[PBEsol] Ge3 Si11 (R3m), +1% uniaxial strain along [0001], other dimensions held (remark: doubtful: the gap is so narrow that the bands may be inverted): electron effective mass = 0.26 electron masses
[PW91] In1 S1, sheet, -0.5% biaxial strain in its plane: electron effective mass = 0.42 electron masses
[r2SCAN] Al3 B5 N8 (Pmm2), at 6 GPa (remark: doubtful): electron effective mass = 0.66 electron masses
[rev-vdW-DF2] Mo1 Se4 W1 (P-6m2): electron effective mass = 0.53 electron masses
[PBE] B6 Sb1 (R-3m): electron effective mass = 0.22 electron masses
[PBE] Cd1 Te2 Zn1 (P-4m2), +1.2% biaxial strain in the (110) plane: electron effective mass = 0.07 electron masses
[PBEsol] Ta2O5 (Pmmn), -0.75% uniaxial strain along [001]: electron effective mass = 0.40 electron masses
[PBEsol] Cs3YBr6 (Fm-3m), at 3 GPa (remark: doubtful: the result may have an error that comes from the set-up or the analysis): electron effective mass = 0.61 electron masses
[AM05] Ag1 Bi1 Cs2 F6 (Fm-3m): electron effective mass = 0.70 electron masses
[PBE] Cd1 S5 Zn4 (P3m1), +1% biaxial strain in the (0001) plane: electron effective mass = 0.19 electron masses
[revPBE] Bi1 Li1 O6 Zr2 (P4/mmm): electron effective mass = 0.47 electron masses
[r2SCAN] Ge1 Hf1 O4 (P4/nbm): electron effective mass = 1.03 electron masses
[PW91] Ge1 Pb1 S1 Se1 (Pmc21), -1% biaxial strain in the (010) plane (remark: doubtful): electron effective mass = 0.22 electron masses
[r2SCAN+rVV10+SOC] As1 F6 Na1 (R-3): electron effective mass = 0.77 electron masses
[SCAN] Mg1 Se4 Zn3 (Cm): electron effective mass = 0.14 electron masses
[PBE] Cu1 F4 Na2 (P21/c) (remark: doubtful): electron effective mass = 4.89 electron masses
[r2SCAN] Zn6Te5S (P31m): electron effective mass = 0.15 electron masses
[SCAN] Mo4SeTe7 (Pm), -0.8% biaxial strain in the (001) plane (remark: doubtful): electron effective mass = 0.48 electron masses
[PBEsol] Bi1 Hf2 Na1 O6 (P4/mmm): electron effective mass = 0.41 electron masses
[r2SCAN] LuScTa2O8 (Cm), -1% uniaxial strain along [100]: electron effective mass = 0.98 electron masses
[rev-vdW-DF2] B2 N3 Sc1 (Fmm2): electron effective mass = 0.52 electron masses
[PW91] tetragonal LaOCl (P4/nmm): electron effective mass = 0.92 electron masses
[LDA] lonsdaleite (C), +2% biaxial strain in the (0001) plane: electron effective mass = 0.38 electron masses; vs experimental value: unstrained C (diamond, Fd-3m): electron mass 0.386 m_e (single crystal, conductivity, time-resolved cyclotron resonance)
[PBE] CdZn2Se3 (P3m1), +1.5% uniaxial strain along [11-20], other dimensions held: electron effective mass = 0.07 electron masses